First-principles data

Ni<sub>5</sub>Pd [Cmmm]; r2SCAN meta-GGA; average QTAIM atomic volume of Ni: 10.7 Å^3; average QTAIM atomic volume of Pd: 14.6 Å^3
K<sub>2</sub>MgRh<sub>2</sub>O<sub>6</sub> [R-3]; r2SCAN meta-GGA; average QTAIM atomic volume of K: 18.2 Å^3; average QTAIM atomic volume of Mg: 4.6 Å^3; average QTAIM atomic volume of Rh: 11.1 Å^3; average QTAIM atomic volume of O: 13.7 Å^3
C2H6CdCl2N10 [P21/c]; r2SCAN+rVV10; average QTAIM atomic volume of Cd: 15.3 Å^3; average QTAIM atomic volume of C: 4.8 Å^3; average QTAIM atomic volume of N: 13.4 Å^3; average QTAIM atomic volume of H: 2.8 Å^3; average QTAIM atomic volume of Cl: 30.7 Å^3
Sc4ZrCo [P4/mmm]; r2SCAN meta-GGA; average QTAIM atomic volume of Sc: 16.5 Å^3; average QTAIM atomic volume of Zr: 36.8 Å^3; average QTAIM atomic volume of Co: 27.9 Å^3
Au<sub>2</sub>SbF<sub>8</sub> [C2/m]; r2SCAN+rVV10; average QTAIM atomic volume of Au: 20.1 Å^3; average QTAIM atomic volume of Sb: 8.2 Å^3; average QTAIM atomic volume of F: 13.4 Å^3
La<sub>4</sub>PtAg<sub>2</sub>In [R-3m]; r2SCAN meta-GGA; average QTAIM atomic volume of La: 24.0 Å^3; average QTAIM atomic volume of Pt: 33.0 Å^3; average QTAIM atomic volume of Ag: 28.9 Å^3; average QTAIM atomic volume of In: 33.1 Å^3
Mg<sub>6</sub>Rh<sub>5</sub>Sn [Immm]; r2SCAN meta-GGA; average QTAIM atomic volume of Mg: 5.3 Å^3; average QTAIM atomic volume of Rh: 26.0 Å^3; average QTAIM atomic volume of Sn: 25.6 Å^3
Tm<sub>2</sub>Mn<sub>3</sub>Si<sub>5</sub> [P4/mnc]; r2SCAN meta-GGA; average QTAIM atomic volume of Tm: 14.4 Å^3; average QTAIM atomic volume of Mn: 12.2 Å^3; average QTAIM atomic volume of Si: 17.0 Å^3
Ag<sub>2</sub>HgGeTe<sub>3</sub>S [Cm]; r2SCAN+rVV10; average QTAIM atomic volume of Ag: 23.7 Å^3; average QTAIM atomic volume of Hg: 29.0 Å^3; average QTAIM atomic volume of Ge: 18.7 Å^3; average QTAIM atomic volume of Te: 36.4 Å^3; average QTAIM atomic volume of S: 27.4 Å^3
HfFeSi [Pnma]; r2SCAN meta-GGA; average QTAIM atomic volume of Hf: 13.6 Å^3; average QTAIM atomic volume of Fe: 13.3 Å^3; average QTAIM atomic volume of Si: 17.8 Å^3
Cs<sub>3</sub>HgBr<sub>5</sub> [Pnma]; r2SCAN+rVV10; average QTAIM atomic volume of Cs: 39.1 Å^3; average QTAIM atomic volume of Hg: 24.3 Å^3; average QTAIM atomic volume of Br: 42.1 Å^3
Sc<sub>2</sub>MgAg<sub>6</sub> [C2/m]; r2SCAN meta-GGA; average QTAIM atomic volume of Sc: 11.5 Å^3; average QTAIM atomic volume of Mg: 6.4 Å^3; average QTAIM atomic volume of Ag: 22.8 Å^3
Mn3Sn3Te2O16 [Cm]; r2SCAN+U; average QTAIM atomic volume of Mn: 9.1 Å^3; average QTAIM atomic volume of Sn: 10.3 Å^3; average QTAIM atomic volume of Te: 8.7 Å^3; average QTAIM atomic volume of O: 14.5 Å^3
Sr<sub>5</sub>Ta<sub>4</sub>O<sub>15</sub> [P-3m1]; r2SCAN meta-GGA; average QTAIM atomic volume of Sr: 16.3 Å^3; average QTAIM atomic volume of Ta: 9.0 Å^3; average QTAIM atomic volume of O: 13.5 Å^3
BaSrNp<sub>2</sub>O<sub>6</sub> [Cmmm]; r2SCAN+U; average QTAIM atomic volume of Ba: 24.0 Å^3; average QTAIM atomic volume of Sr: 18.8 Å^3; average QTAIM atomic volume of Np: 16.2 Å^3; average QTAIM atomic volume of O: 15.3 Å^3
BaAg<sub>3</sub>Ga<sub>2</sub> [P6/mmm]; r2SCAN meta-GGA; average QTAIM atomic volume of Ba: 27.1 Å^3; average QTAIM atomic volume of Ag: 22.7 Å^3; average QTAIM atomic volume of Ga: 18.6 Å^3
Hf<sub>5</sub>Ir<sub>6</sub>Zn [Immm]; r2SCAN meta-GGA; average QTAIM atomic volume of Hf: 12.0 Å^3; average QTAIM atomic volume of Ir: 21.5 Å^3; average QTAIM atomic volume of Zn: 12.1 Å^3
Ca2Ge2Bi [P4/mbm]; r2SCAN+rVV10; average QTAIM atomic volume of Ca: 14.8 Å^3; average QTAIM atomic volume of Ge: 30.2 Å^3; average QTAIM atomic volume of Bi: 36.9 Å^3
V<sub>4</sub>GaSnN<sub>2</sub> [P-6m2]; r2SCAN meta-GGA; average QTAIM atomic volume of V: 9.8 Å^3; average QTAIM atomic volume of Ga: 19.6 Å^3; average QTAIM atomic volume of Sn: 22.8 Å^3; average QTAIM atomic volume of N: 10.4 Å^3
Zr<sub>5</sub>SnGe<sub>2</sub> [I4/mcm]; r2SCAN meta-GGA; average QTAIM atomic volume of Zr: 17.7 Å^3; average QTAIM atomic volume of Sn: 31.0 Å^3; average QTAIM atomic volume of Ge: 23.4 Å^3
RuCuAl [Cmmm]; r2SCAN meta-GGA; average QTAIM atomic volume of Ru: 20.8 Å^3; average QTAIM atomic volume of Cu: 12.3 Å^3; average QTAIM atomic volume of Al: 5.4 Å^3
C20H16N6O8S2 [P-1]; r2SCAN+rVV10; average QTAIM atomic volume of C: 9.1 Å^3; average QTAIM atomic volume of H: 4.3 Å^3; average QTAIM atomic volume of O: 16.3 Å^3; average QTAIM atomic volume of N: 12.3 Å^3; average QTAIM atomic volume of S: 25.0 Å^3
V<sub>4</sub>GaAl [Cmmm]; r2SCAN meta-GGA; average QTAIM atomic volume of V: 13.2 Å^3; average QTAIM atomic volume of Ga: 17.4 Å^3; average QTAIM atomic volume of Al: 14.2 Å^3
sodium bis(oxalate)borate [Cmcm]; r2SCAN meta-GGA; average QTAIM atomic volume of Na: 9.3 Å^3; average QTAIM atomic volume of B: 1.2 Å^3; average QTAIM atomic volume of C: 4.2 Å^3; average QTAIM atomic volume of O: 16.3 Å^3
MnGa2Se4 [I-4]; r2SCAN meta-GGA; average QTAIM atomic volume of Mn: 15.5 Å^3; average QTAIM atomic volume of Ga: 14.6 Å^3; average QTAIM atomic volume of Se: 32.9 Å^3
Cs<sub>2</sub>Cu<sub>2</sub>AuBr<sub>6</sub> [C2/m]; r2SCAN+rVV10; average QTAIM atomic volume of Cs: 38.5 Å^3; average QTAIM atomic volume of Cu: 15.7 Å^3; average QTAIM atomic volume of Au: 23.3 Å^3; average QTAIM atomic volume of Br: 35.2 Å^3
Ag<sub>11</sub>Sb<sub>3</sub> [Amm2]; r2SCAN meta-GGA; average QTAIM atomic volume of Ag: 17.9 Å^3; average QTAIM atomic volume of Sb: 23.3 Å^3
Ti<sub>3</sub>CO<sub>2</sub> [Fddd]; r2SCAN meta-GGA; average QTAIM atomic volume of Ti: 8.4 Å^3; average QTAIM atomic volume of C: 12.0 Å^3; average QTAIM atomic volume of O: 11.2 Å^3
Ni4CuSi [C2/m]; r2SCAN meta-GGA; average QTAIM atomic volume of Ni: 10.8 Å^3; average QTAIM atomic volume of Cu: 10.7 Å^3; average QTAIM atomic volume of Si: 10.0 Å^3
NaSr<sub>3</sub>NbO<sub>6</sub> [R-3c]; r2SCAN meta-GGA; average QTAIM atomic volume of Na: 8.1 Å^3; average QTAIM atomic volume of Sr: 16.9 Å^3; average QTAIM atomic volume of Nb: 8.8 Å^3; average QTAIM atomic volume of O: 15.4 Å^3
La<sub>6</sub>Sb<sub>3</sub>AsSe<sub>2</sub> [C2/m]; r2SCAN+rVV10; average QTAIM atomic volume of La: 24.0 Å^3; average QTAIM atomic volume of Sb: 42.9 Å^3; average QTAIM atomic volume of As: 36.7 Å^3; average QTAIM atomic volume of Se: 35.1 Å^3
Sc3ZnAl [Cmcm]; r2SCAN meta-GGA; average QTAIM atomic volume of Sc: 14.7 Å^3; average QTAIM atomic volume of Zn: 25.2 Å^3; average QTAIM atomic volume of Al: 29.7 Å^3